When cubic V2WCr (Fm-3m, no. 225) is calculated with DFT (r2SCAN), the magnetic moment is 0.00 μB/atom. We ran r²SCAN+rVV10 on trigonal W3MoTe2Se2S4 (P3m1, no. 156) (remark: metallic, and in good metals electrons carry most of the heat) and found that its bulk over shear modulus is 1.46, its longitudinal sound speed is 3.58 km/s, its transverse sound speed is 2.15 km/s, its mean sound speed is 2.37 km/s, its Debye temperature is 259 K and its minimum lattice thermal conductivity is 0.59 W/(m K). When cubic RaPb3Br8 (Pm-3m, no. 221) is calculated with r²SCAN+rVV10 shifted to the HSE06 gap, the onset of direct absorption at 10 per μm is 4.02 eV, the direct absorption at 589 nm is 0.00 per μm and the efficiency of an ideal solar cell 0.5 μm thick by direct absorption is 0.2 %. We ran DFT (r2SCAN) on rhombohedral MnRh4Ge2 (R-3m, no. 166) and found that its electrons per atom (filled shells, Mn 3d) is 5.5, its band centre from the Fermi level (filled shells, Mn 3d) is -2.92 eV, its electrons per atom (filled shells, Rh 4d) is 8.4, its band centre from the Fermi level (filled shells, Rh 4d) is -2.68 eV, its electrons per atom (filled shells, Ge 4s) is 1.4 and its band centre from the Fermi level (filled shells, Ge 4s) is -9.67 eV. When tetragonal Y2Cu3AgGa4 (P-4m2, no. 115) is calculated with DFT (r2SCAN), the formation energy is -0.46 eV/atom. We ran DFT (r2SCAN) on tetragonal Y2Rh5AgGe2 (P4/mbm, no. 127) and found that its formation energy is -0.70 eV/atom. We ran r²SCAN+rVV10 on orthorhombic La4IrTe3 (Cmmm, no. 65) and found that its nearest neighbours (La–Ir) is 2.90 Å and its nearest neighbours (La–Te) is 3.18 Å. We ran r²SCAN+rVV10 shifted to the HSE06 gap on orthorhombic tetrabromophosphonium tribromide (Pnma, no. 62) and found that its refractive index at 589 nm (along a) is 2.83, its refractive index at 589 nm (along b) is 2.24 and its refractive index at 589 nm (along c) is 2.54. We ran DFT (r2SCAN) on tetragonal Rh4ZnGe2 (P4/mmm, no. 123) and found that its volume is 14.3 Å³/atom. When C2H3AgN4 (C2/c) is calculated with r²SCAN+rVV10, the elastic constant (C44) is 9.6 GPa, the elastic constant (C55) is 29.1 GPa, the elastic constant (C66) is 11.8 GPa, the elastic constant (C15) is 16.1 GPa, the elastic constant (C25) is 26.4 GPa and the elastic constant (C35) is 13.5 GPa. We ran r²SCAN+rVV10 on trigonal KCdSbCl6 (P312, no. 149) and found that its electron mass (in the ab plane) is 1.4 m_e and its electron mass (along c) is 1.3 m_e. We ran hybrid DFT (HSE06) on orthorhombic La2ScSbO7 (Imma, no. 74) and found that its calculated least direct gap is 4.64 eV, its calculated band gap with spin-orbit coupling is 4.50 eV and its calculated least direct gap with spin-orbit coupling is 4.63 eV. We ran r²SCAN+rVV10 on PrTeCl (P4/nmm) and found that its bulk over shear modulus is 1.99, its longitudinal sound speed is 4.24 km/s, its transverse sound speed is 2.33 km/s, its mean sound speed is 2.60 km/s, its Debye temperature is 256 K and its minimum lattice thermal conductivity is 0.54 W/(m K). When orthorhombic NbV5Ga2 (Pbam, no. 55) is calculated with DFT (r2SCAN), the mean Bader basin volume (Nb) is 16.5 Å³, the mean Bader basin volume (V) is 12.4 Å³ and the mean Bader basin volume (Ga) is 17.2 Å³. We ran DFT (r2SCAN) on monoclinic Zr4Nb2C3S3 (C2/c, no. 15) and found that its mean Bader basin volume (Zr) is 12.4 Å³, its mean Bader basin volume (Nb) is 13.0 Å³, its mean Bader basin volume (C) is 13.7 Å³ and its mean Bader basin volume (S) is 20.6 Å³. When orthorhombic SrNiAl4 (Pmma, no. 51) is calculated with DFT (r2SCAN), the colour CIELAB (L*) is 81, the colour CIELAB (a*) is 1, the colour CIELAB (b*) is -2 and the colour CIELAB (C*) is 2.